We ran PBEsol ΔSCF on r2SCAN+rVV10 geometries on an O atom (in C6H14O3V; bonded to C and V, and to Hf of the surface; one of 2 alike) of the adsorbed product of the step O-H* + VO(OiPr)3 → O-VO(OiPr)2* + iPrOH on hydroxylated monoclinic HfO2(-111), with 2.3 terminal OH and 2.3 bridging OH per nm² (coverage 0.76 per nm²) (remark: its lab check passed, but had no case like this; the product may have lower forms) and found that its O 1s BE (vs. E_vac of the adsorbate-free surface, one-point calibration to experiment) is 536.77 eV and its O 1s CLS relative to the substrate component is 1.43 eV.
We ran RPBE ΔSCF on r2SCAN+rVV10 geometries on an O atom (in C2CoNO3; bonded to C; O-C 1.14 Å) of reacted Co(CO)3(NO) (split into C2CoNO3 (on Ir) and CO (on Ir)) on clean Ir(111) (coverage 0.98 per nm²) (remark: its lab check passed, but had no case like this; other products may be lower; a charge-transfer final state, so the main line may lie higher) and found that its O 1s core-level binding energy (CLBE, Fermi-level reference, aligned to one measured peak) is 532.11 eV.
We ran r2SCAN ΔSCF on r2SCAN+rVV10 geometries on a surface O atom (bonded to 2 H and Al; donating an H bond to O; 0.3 Å below the adsorbate-free surface's top heavy atom) beside intact adsorbed MeOH on hydroxylated α-Al2O3(0001), with 5.1 terminal OH and 5.1 bridging OH per nm² (coverage 0.73 per nm²) (remark: a bond of the surface opens) and found that its O 1s BE (vs. E_vac of the adsorbate-free surface, one-point calibration to experiment) is 539.77 eV, its O 1s CLS relative to the substrate component is 3.25 eV, its initial-state component of the O 1s binding energy shift with respect to the substrate line is 2.12 eV and its O 1s XPS shift due to final-state effects, measured from the substrate's own peak is 1.13 eV.
When an O atom (in C2H6GaO3; bonded to O and Ga, and to Ga of the surface) of the adsorbed product of the step O-GaMe2* + O3 → O-GaMe(OOOMe)* (earlier: GaMe3 binds at O-H and loses Me as CH4) on hydroxyl-terminated beta-Ga2O3 (010) surface carrying 5.8 OH/nm² at terminal sites and 5.8 OH/nm² at bridging sites (coverage 0.73 per nm²) is calculated with PBEsol ΔSCF on r2SCAN+rVV10 geometries (remark: its lab check passed, but had no case like this; the product may have lower forms), the O 1s BE (vs. E_vac of the adsorbate-free surface, one-point calibration to experiment) is 537.37 eV and the O 1s CLS relative to the substrate component is 1.60 eV.
When a surface O atom (bonded to Si, and to Nb of the adsorbate; level with the adsorbate-free surface's top heavy atom; one of 2 alike) beside the adsorbed product of the step O-H* + O-NbCl4* → (O)2NbCl3* + HCl (earlier: NbCl5 binds at O-H and loses Cl as HCl) on amorphous SiO2 with 4.1 OH per nm² (coverage 0.69 per nm²) is calculated with PBEsol ΔSCF on r2SCAN+rVV10 geometries (remark: its lab check passed, but had no case like this; one small patch, and a learned potential made the glass; the surface is metastable, as it has a lower form; the product may have lower forms), the O 1s BE (vs. E_vac of the adsorbate-free surface, one-point calibration to experiment) is 537.55 eV and the O 1s CLS relative to the substrate component is -0.61 eV.
We ran r2SCAN ΔSCF on r2SCAN+rVV10 geometries on an O atom (bonded to C and Hf, and to Mo of the surface) of intact adsorbed Hf(MeCp)2Me(OMe) on bare Mo(110) (coverage 0.65 per nm²) (remark: its lab check passed, but had no case like this; partly dissociated, with a bond stretched by over 18%; at best metastable, as a reacted form is lower) and found that its O 1s core-level binding energy (CLBE, Fermi-level reference, aligned to one measured peak) is 532.14 eV.
When an O atom (bonded to H and C, and to Si of the surface) of intact adsorbed MeOH on β-Si3N4 (10-10) surface without adsorbates (coverage 0.76 per nm²) is calculated with r2SCAN ΔSCF on r2SCAN+rVV10 geometries (remark: its lab check passed, but had no case like this), the O 1s BE (vs. E_vac of the adsorbate-free surface, one-point calibration to experiment) is 542.23 eV.
When an O atom (in MoO2; bonded to Mo) of the adsorbed product of the step MoO2Cl* → MoO2* + Cl* (earlier: MoO2Cl2 dissociates at its bond to Cl) on bare Ge(100) p(2×2) surface with tilted dimers (coverage 0.78 per nm²) is calculated with HSE06 ΔSCF on r2SCAN+rVV10 geometries (remark: its lab check passed, but had no case like this; the product may have lower forms; less sure, as electrons probably drifted into a level that the hole pulls down), the O 1s BE (vs. E_vac of the adsorbate-free surface, one-point calibration to experiment) is 534.68 eV.
We ran r2SCAN ΔSCF on r2SCAN+rVV10 geometries on an O atom (in C3H8AlO2; bonded to H and Al; accepting an H bond from O) of the adsorbed product of the step O-AlMe(OiPr)* + H2O → O-Al(OH)(OiPr)* + CH4 (earlier: AlMe2(OiPr) monomer binds at O-H and loses Me as CH4) on hydroxylated hexagonal La2O3(0001) (10.0 OH/nm²) (coverage 0.83 per nm²) (remark: its lab check passed, but had no case like this; one of several forms of this termination; the surface is metastable, as it has a lower form; the product may have lower forms; a little less sure, as it converged slowly) and found that its O 1s BE (vs. E_vac of the adsorbate-free surface, one-point calibration to experiment) is 535.78 eV.
We ran PBEsol ΔSCF on r2SCAN+rVV10 geometries on an O atom (in CH4GaO; bonded to H and Ga, and to Zn of the surface) of the adsorbed product of the step O-GaMe2* + H2O → O-GaMe(OH)* + CH4 (earlier: GaMe3 binds at O-H and loses Me as CH4) on hydroxylated wurtzite ZnO(0001), with 5.6 bridging OH per nm² (coverage 0.92 per nm²) (remark: its lab check passed, but had no case like this; the slab has an unscreened polarization field; the slab's own field lowers the top's lines by roughly 0.2 eV against the substrate's; the product may have lower forms) and found that its O 1s BE (vs. E_vac of the adsorbate-free surface, one-point calibration to experiment) is 535.05 eV and its O 1s CLS relative to the substrate component is 1.53 eV.
When a surface O atom (bonded to Ga, Zn and In, and to Hf of the adsorbate; 1.9 Å below the adsorbate-free surface's top heavy atom) beside the adsorbed product of the step O-HfCl3* + H2O → O-HfCl2(OH)* + HCl (earlier: HfCl4 binds at O-H and loses Cl as HCl) on amorphous InGaZnO4 surface at a coverage of 6.9 OH per nm² (coverage 0.86 per nm²) is calculated with r2SCAN ΔSCF on r2SCAN+rVV10 geometries (remark: its lab check passed, but had no case like this; one small patch, and a learned potential made the glass; the surface is metastable, as it has a lower form; the product may have lower forms), the O 1s BE (vs. E_vac of the adsorbate-free surface, one-point calibration to experiment) is 534.87 eV, the O 1s CLS relative to the substrate component is 0.32 eV, the initial-state component of the O 1s binding energy shift with respect to the substrate line is 0.19 eV and the O 1s XPS shift due to final-state effects, measured from the substrate's own peak is 0.13 eV.
When an O atom (bonded to 4 Hf at 2.03 to 2.81 Å; 3.4 Å from the defect's centre; 4.5 Å into the amorphous HfO2 from the electrode's outer plane) at N on O's site (1.6 Å into the amorphous HfO2 from the electrode's outer plane) in a stack of Ti3AlC(001)/a-HfO2/Ti3AlC(001) MIM structure is calculated with LAK ΔSCF on r2SCAN geometries (remark: atoms' shifts narrowly missed their lab check; one small model of the interface; the stack's own moments are left out; the oxide's binding energies are probably too high), the O 1s XPS peak position in binding energy (EF = 0, calibrated to one measured peak) is 530.88 eV.
We ran PBEsol ΔSCF on r2SCAN+rVV10 geometries on a surface O atom (bonded to 3 Zr, and to Al of the adsorbate; 0.9 Å below the adsorbate-free surface's top heavy atom) beside intact adsorbed AlMe2Cl on hydroxyl-covered monoclinic ZrO2(-111) with a bridging OH density of 4.5 × 10¹⁴ cm⁻² (coverage 0.75 per nm²) (remark: its lab check passed, but had no case like this; partly dissociated, with a bond stretched by over 18%; a bond of the surface opens) and found that its O 1s BE (vs. E_vac of the adsorbate-free surface, one-point calibration to experiment) is 535.12 eV and its O 1s CLS relative to the substrate component is 0.29 eV.
When a surface O atom (bonded to 3 Ru, and to Ru of the adsorbate; 0.1 Å above the adsorbate-free surface's top heavy atom) beside reacted (benzene)(1,3-cyclohexadiene)ruthenium (split into C6H8Ru (on O and Ru) and C6H6 (with no bond to the surface)) on Ru(0001) surface with a 1/4 ML p(2×2) oxygen adlayer in hcp hollow sites (coverage 0.99 per nm²) is calculated with RPBE ΔSCF on r2SCAN+rVV10 geometries (remark: its lab check passed, but had no case like this; other products may be lower), the O 1s core-level binding energy (CLBE, Fermi-level reference, aligned to one measured peak) is 530.72 eV.
When an O atom (in OH; bonded to H, and to Si of the surface) of reacted H2O (split into OH (on Si) and H (on C)) on bare (11-20) face of 4H-SiC (coverage 0.93 per nm²) is calculated with r2SCAN ΔSCF on r2SCAN+rVV10 geometries (remark: other products may be lower), the O 1s BE (vs. E_vac of the adsorbate-free surface, one-point calibration to experiment) is 536.54 eV.
When an O atom (bonded to C and Sn, and to Cu of the surface; one of 2 alike) of intact adsorbed Sn(OMe)4 on clean Cu(111) (coverage 1.14 per nm²) is calculated with PBEsol ΔSCF on r2SCAN+rVV10 geometries (remark: its lab check passed, but had no case like this; partly dissociated, with a bond stretched by over 18%), the O 1s core-level binding energy (CLBE, Fermi-level reference, aligned to one measured peak) is 530.58 eV.
We ran LAK ΔSCF on r2SCAN geometries on an added O atom (bonded to 4 Pt at 2.00 to 2.07 Å; 2.9 Å into the electrode from the electrode's outer plane) at interstitial O (2.9 Å into the electrode from the electrode's outer plane) in a stack of amorphous HfO2 MIM capacitor with Pt(111) electrodes (remark: atoms' shifts narrowly missed their lab check; one small model of the interface; the stack has a lower, rebuilt form; includes a wider rearrangement of the stack) and found that its O 1s XPS peak position in binding energy (EF = 0, calibrated to one measured peak) is 530.70 eV.